Calculated properties

- defect chalcopyrite cobalt thiogallate: r2SCAN bulk over shear modulus 1.63, longitudinal sound speed 4.96 km/s, transverse sound speed 2.88 km/s, mean sound speed 3.20 km/s, Debye temperature 347 K, minimum lattice thermal conductivity 0.79 W/(m K)